Simulation summary

Compound  Symmetry  Theory  Result
FrNO2  P3121  r2SCAN  ab-plane hole mass 5.6 m_0; hole effective mass along c 4.5 m_0
CoZnAgF6  Cc  r²SCAN+U  hole effective mass along c 4.5 m_0; a-axis hole effective mass 6.5 m_0; b-axis hole effective mass 7.8 m_0
CdYKCl6  P-31c  r²SCAN+rVV10  ab-plane hole mass 8.6 m_0; hole effective mass along c 21 m_0
Rb2TiI6O18  R-3  r2SCAN  ab-plane hole mass 7.2 m_0; hole effective mass along c 4.0 m_0
PdNa2O2  Cmc21  r2SCAN  a-axis hole effective mass 1.5 m_0; b-axis hole effective mass 7.0 m_0; hole effective mass along c 17 m_0
PdMnBi2O6  R3  r²SCAN+U  ab-plane hole mass 2.9 m_0; hole effective mass along c 2.9 m_0
SnLiKCl6  P-31c  r²SCAN+rVV10  ab-plane hole mass 9.7 m_0; hole effective mass along c 22 m_0
C33H24N4  P1  r²SCAN+rVV10  a-axis hole effective mass 1.4 m_0
Ac2PmCs3Se6  C2/m  r²SCAN+rVV10  a-axis hole effective mass 0.94 m_0; b-axis hole effective mass 0.96 m_0; hole effective mass perpendicular to the ab plane 3.2 m_0
C12H8CuMo3N4O11  P-1  r²SCAN+rVV10  effective mass of holes in a direction inclined at 16° to [011] 34 m_0
LiP  P21/c  r2SCAN  hole effective mass at 6° from the c axis 0.37 m_0; b-axis hole effective mass 0.47 m_0; effective hole mass along a direction tilted 6° from the normal to the b–c plane 3.8 m_0
BaSi4O9  P321  r2SCAN  ab-plane hole mass 9.1 m_0; hole effective mass along c 1.1 m_0
RhLa4LiO8  Cmmm  r2SCAN  b-axis hole effective mass 13 m_0; a-axis hole effective mass 27 m_0
RbLa2Br7  Cmmm  r²SCAN+rVV10  a-axis hole effective mass 0.39 m_0; b-axis hole effective mass 2.4 m_0
WCoCa2O6  C2/m  r²SCAN+U  hole effective mass at 21° from the normal to the ab plane 2.5 m_0; b-axis hole effective mass 4.1 m_0; effective mass of holes in a direction inclined at 2° to [10−1] 21 m_0
TbBa2O3Cl  P4/nmm  r2SCAN  ab-plane hole mass 1.0 m_0
ScBiSr2O6  P21/c  r2SCAN  hole effective mass at 4° from the normal to the ab plane 4.0 m_0; b-axis hole effective mass 4.4 m_0; m_h at 4° to [100] 4.6 m_0
C14H8N2  P21/c  r²SCAN+rVV10  m_h at 12° to [100] 3.1 m_0; b-axis hole effective mass 4.0 m_0; hole effective mass at 12° from the normal to the ab plane 8.9 m_0
ordered GeTe0.5S0.5  P21/m  r2SCAN  effective hole mass along a direction tilted 3° from the normal to the b–c plane 0.11 m_0; b-axis hole effective mass 0.18 m_0; hole effective mass at 3° from the c axis 0.54 m_0
Ba2BS6  P21/c  r²SCAN+rVV10  hole effective mass at 5° from the c axis 3.6 m_0; b-axis hole effective mass 7.3 m_0; effective hole mass along a direction tilted 5° from the normal to the b–c plane 8.5 m_0
C3H10Cl2N2  P21/c  r²SCAN+rVV10  hole effective mass at 5° from the normal to the ab plane 6.1 m_0; b-axis hole effective mass 8.8 m_0; m_h at 5° to [100] 14 m_0
RhLiNa2Cl6  R3  r2SCAN  ab-plane hole mass 6.3 m_0; hole effective mass along c 9.0 m_0
Tc4Si7  P-4c2  r2SCAN  ab-plane hole mass 0.74 m_0; hole effective mass along c 3.0 m_0
C2H3Cd2N3O5S  C2/c  r²SCAN+rVV10  m_h at 9° to [100] 6.2 m_0; b-axis hole effective mass 7.8 m_0; hole effective mass at 9° from the normal to the ab plane 34 m_0
Rb2SrSn2Te4  C2/m  r²SCAN+rVV10  b-axis hole effective mass 0.26 m_0; m_h at 9° to [100] 0.91 m_0; hole effective mass at 9° from the normal to the ab plane 4.4 m_0
TiSrSi3O9  P-6c2  r2SCAN  ab-plane hole mass 7.3 m_0; hole effective mass along c 1.2 m_0
Na2Cu(NO3)4  P21/c  r2SCAN  hole effective mass along c 17 m_0; b-axis hole effective mass 24 m_0
YTb3Na4Se8  R-3m  r²SCAN+rVV10  ab-plane hole mass 0.59 m_0; hole effective mass along c 2.4 m_0
SnBiCsBr6  P312  r²SCAN+rVV10  ab-plane hole mass 6.5 m_0; hole effective mass along c 8.1 m_0
RuAgF6  R-3  r2SCAN  hole effective mass along c 28 m_0
Cu3Ag3P2S8  P1  r2SCAN  hole effective mass at 19° from the c axis 0.69 m_0; effective mass of holes at 20° to the ac-plane normal 0.85 m_0; effective hole mass along a direction tilted 9° from the normal to the b–c plane 1.7 m_0
KMgCoH6  P312  r2SCAN  ab-plane hole mass 31 m_0